Os2Sn3 (space group P-4c2) / hybrid DFT (HSE06) / heat of formation 0.11 eV atom⁻¹
BiScO4 (space group P2/c) / DFT (r2SCAN) / heat of formation -2.14 eV atom⁻¹
CoFeGeV (space group F-43m) / DFT (r2SCAN) / heat of formation -0.18 eV atom⁻¹
Pb2Pd2Sr (space group C2/m) / DFT (r2SCAN) / heat of formation -0.56 eV atom⁻¹
C2Cr2V (space group Cmc2_1) / DFT (PBEsol) / heat of formation -0.33 eV atom⁻¹
Cu3NbO4 (space group I-42m) / DFT (r2SCAN) / heat of formation -1.35 eV atom⁻¹
high-temperature clinopyroxene CrLiO6Si2 / r2SCAN+U / heat of formation -2.85 eV atom⁻¹
SeTe (space group P1) / r2SCAN+rVV10 / heat of formation -0.01 eV atom⁻¹
ZnGeN2 (space group I-42d) / DFT (r2SCAN) / heat of formation -0.32 eV atom⁻¹
Cu9Fe9S16 (space group P-42m) / DFT (r2SCAN) / heat of formation -0.48 eV atom⁻¹
hafnium silicate (space group I4_1/amd) / r2SCAN0 / heat of formation -3.53 eV atom⁻¹ [measured: formation enthalpy -2050.6 kJ/mol (hafnon (zircon structure), 298 K, drop solution calorimetry)]
NbO4Sr2 (space group I4/mmm) / DFT (r2SCAN) / heat of formation -3.04 eV atom⁻¹
Ag2Ba2F12V (space group P-1) / r2SCAN+U / heat of formation -2.87 eV atom⁻¹
GeN4SiZn2 (space group P2_1) / DFT (r2SCAN) / heat of formation -0.64 eV atom⁻¹
I6PdSe2 (space group P-1) / optB86b-vdW / heat of formation -0.06 eV atom⁻¹
Cl (space group Cmce) / rev-vdW-DF2 / heat of formation -0.20 eV atom⁻¹
Nd6O12U (space group R-3) / DFT (r2SCAN) / heat of formation -3.67 eV atom⁻¹
B2CoMo2 (space group Immm) / DFT (r2SCAN) / heat of formation -0.46 eV atom⁻¹
β-PbO2 (space group P42/mnm) / DFT (r2SCAN) / heat of formation -0.96 eV atom⁻¹ [measured: formation enthalpy -66.3 kcal/mol (298 K)]
Li6O(PO4)Br (space group F-43m) / DFT (r2SCAN) / heat of formation -2.32 eV atom⁻¹
C6H5OF (space group P21) / HSE06+D3 / heat of formation -0.34 eV atom⁻¹
Sn (space group Pm-3m), no spin / r2SCAN+rVV10 / heat of formation 0.10 eV atom⁻¹ [measured: Sn (grey, Fd-3m): formation enthalpy -2.1 kJ/mol (relative to white Sn)]
NiSiTb (space group Pnma) / DFT (r2SCAN) / heat of formation -0.83 eV atom⁻¹
GeRb2S3 (space group C2/m) / r2SCAN+rVV10 / heat of formation -1.12 eV atom⁻¹
CaMnSe2 (space group R-3m) / DFT (r2SCAN) / heat of formation -1.57 eV atom⁻¹
FeCo6 (space group R-3) / DFT (r2SCAN) / heat of formation 0.00 eV atom⁻¹
LiZnPS4 (space group I-4) / DFT (r2SCAN) / heat of formation -0.79 eV atom⁻¹
SeTeW (space group C2/m) / r2SCAN+rVV10 / heat of formation -0.35 eV atom⁻¹
Ru4Pt3 (space group R-3m) / DFT (r2SCAN) / heat of formation 0.05 eV atom⁻¹
ordered Sc0.125Ga0.875N (space group Cm) / DFT (r2SCAN) / heat of formation -0.77 eV atom⁻¹
Ag3SbTe3 (space group Pnma) / r2SCAN+rVV10 / heat of formation -0.06 eV atom⁻¹
Li2Cu5Si4O14 (space group P-1) / r2SCAN+U / heat of formation -2.10 eV atom⁻¹